First-principles data

Crystal; Space group; Functional; Median energy of the optical transitions [eV]
SrCaZnS3; Cmcm; r²SCAN; 6.633
monoclinic HgPH3; P21/m, monoclinic; TASK; 6.204
monoclinic barium strontium tin sulfide (BaSr3SnS5); Cm, monoclinic; GGA-PBEsol; 4.467
monoclinic InAl4As2Sb3; Cm, monoclinic; r²SCAN; 4.073
monoclinic BaSbO3; C2/m, monoclinic; GGA-PBEsol; 4.484
orthorhombic BeGeP2; Fdd2, orthorhombic; TASK; 5.618
triclinic indium hafnium tin oxide (In4Hf2SnO12); P1, triclinic; DSH; 11.18
monoclinic BiSb3O2S4; Cm, monoclinic; GW (G₀W₀@r2SCAN); 4.372
orthorhombic In5Sb3S3; Pmm2, orthorhombic; sX-LDA; 3.671
tetragonal rubidium thallium tantalum selenide (RbTl2TaSe4); I-42m, tetragonal; r²SCAN; 4.744
monoclinic BaN3Br; P21/m, monoclinic; RS-DDH; 10.05
monoclinic Au2GeO3; Cc, monoclinic; HSE06; 7.088